First-principles data

| crystal | space group | method | remark | top zone-centre optical mode [1/cm] |
|---|---|---|---|---|
| Ti<sub>3</sub>Te<sub>5</sub>Se | R3 | rVV10 | without LO-TO splitting | 256 |